Computed values

* InGaZnO4 in a low-density amorphous state at 5.24 g/cm³, O atom (neighbours Ga at 1.79 Å (which has 4 O), Zn at 2.08 Å (4 O), In at 2.21 Å (6 O), In at 2.28 Å (5 O); 2.61 Å from the defect) at interstitial H (charge -1; as H on metal; nearest metals In at 1.8 Å, Zn at 2.0 Å, Zn at 2.4 Å, Zn at 2.5 Å and In at 3.2 Å): r2SCAN ΔSCF (remark: not checked against measurements; a learned potential made the glass; usually not the lowest form at this charge; without the cell's charged background, about 0.2 eV higher per unit of positive charge) core-level O 1s binding-energy shift (relative to its element's mean in the defect-free film) -0.20 eV